Simulation summary

r2SCAN gives a tetragonal Cu2FeSnS4(110) slab [P-42m] (top layer FeSnS2, then S and, on the other side, top layer S, then 2 Cu) an average surface energy of 0.50 J/m2 and a mean direction-averaged surface stress (tensile positive) of 0.4 N/m.
r²SCAN with HSE06 band edges gives a Mg interstitial (Mg_{i}) in rhombohedral CsMgH3 [R-3m] (atomic chemical potentials pinned by the products of host decomposition) (remark: further charges may be stable) a formation energy with the Fermi level at midgap of 1.06 eV.